First-principles data

Q: What does HSE06 give for Pb6S2SeTe3 (space group Pmmm)?
A: The calculated smallest direct gap is 0.433 eV.

Q: What does HSE06+D3 give for GeS4Se6Sn4 (space group P3m1) (+3.6% [0001] uniaxial strain)?
A: The calculated smallest direct gap is 1.057 eV, the energy relative to the unstrained cell is 1.246 meV/atom and the uniaxial stress, positive in tension is 0.492 GPa.

Q: What does HSE06+D3(BJ) give for C20H10N4O2 (space group P-1) (at 2 GPa)?
A: The calculated smallest direct gap is 1.759 eV and the hole mass (harmonic mean over directions) is 2.492 m_e.

Q: What does r2SCAN give for H7SrTa (space group P21/m) (at 6 GPa)?
A: The calculated smallest direct gap is 1.645 eV.

Q: What does PBEsol0 give for Mg4La4N4SO3 (space group Cm) (+4.5% biaxial strain in the (001) plane)?
A: The calculated smallest direct gap is 2.507 eV.

Q: What does PBEsol give for Ba2Lu2O5 (space group P4/mmm)?
A: The calculated smallest direct gap is 2.080 eV.

Q: What does PBEsol give for AuF6V (space group R-3) (with the lattice vectors of AgVF6)?
A: The calculated smallest direct gap is 0.712 eV.

Task: estimate the HISS+SOC result for Al6BSb8Sc (space group P3m1) (remark: doubtful: the gap is so narrow that the bands may be crossed or inverted).
Answer: calculated smallest direct gap 0.027 eV

Q: What does DSH give for C6H3Cl3 (space group C2/c) (-2.4% biaxial (001) strain at constant perpendicular cell length)?
A: The calculated smallest direct gap is 6.514 eV.

Task: estimate the TASK result for FIN2Sr4 (space group R-3m).
Answer: calculated smallest direct gap 3.180 eV

Q: What does HSE06+D3(BJ) give for CuO7S2Ta (space group Cmcm)?
A: The calculated smallest direct gap is 2.282 eV and the median energy of the optical transitions is 9.240 eV.

Q: What does M11-L give for SiGe (space group P3m1)?
A: The calculated smallest direct gap is 1.167 eV.

Task: estimate the GW (G0W0 from r2SCAN) result for K8Li3NaP4 (space group Imm2).
Answer: calculated smallest direct gap 1.361 eV

Q: What does PBEsol give for double perovskite Cl6Cs2NaYb (biaxially strained by -2.4% in the (001) plane) (remark: 4f levels left out)?
A: The calculated smallest direct gap is 5.257 eV.

Q: What does HSE06+D3(BJ) give for BCl5GeH3NSi (space group P21/m) (at 1 GPa)?
A: The calculated smallest direct gap is 6.340 eV and the hole mass (harmonic mean over directions) is 2.174 m_e.

Task: estimate the LDA result for Cl3Cs2HfI3 (space group Fmm2).
Answer: calculated smallest direct gap 2.293 eV

Q: What does HSEsol give for Li2CuCl3 (space group I4/mmm)?
A: The calculated smallest direct gap is 4.289 eV and the hole mass (harmonic mean over directions) is 0.835 m_e.

Q: What does evGW0@r2SCAN give for LiNaSSe3V2 (space group C2/m) (biaxially strained by +3% in the (001) plane)?
A: The calculated smallest direct gap is 1.018 eV.

Q: What does B3LYP give for LuOSi (space group R-3m)?
A: The calculated smallest direct gap is 2.134 eV.

Q: What does B1WC give for HInO3Se (space group P-1)?
A: The calculated smallest direct gap is 3.665 eV.

Q: What does r2SCANh give for Cd3Mg3S2Te4 (space group P3m1)?
A: The calculated smallest direct gap is 1.406 eV.

Task: estimate the DD-PBE0 result for C18H8N4O2 (space group C2/m) (-2% uniaxial strain along [100]).
Answer: calculated smallest direct gap 3.627 eV

Q: What does N12-SX give for Sc5CuSe6S2 (space group R3m) (-1% biaxial strain in the (0001) plane)?
A: The calculated smallest direct gap is 1.842 eV.

Q: What does PBEsol give for Ca2CdO3 (space group Immm) (with the lattice vectors of Ca2MgO3)?
A: The calculated smallest direct gap is 3.088 eV.